Calculated properties

Within r2SCAN+rVV10, FeCs₂Se₂ in Ibam, no. 72 is found to have a mean-field ordering temperature of 966 K, a paramagnetic Curie temperature θp of 966 K and a spin-wave bandwidth of 189 meV.
Within r²SCAN, Ga₂AgBa₃ in Cmmm, no. 65 is found to have a formation energy from the elements of -0.32 eV per atom.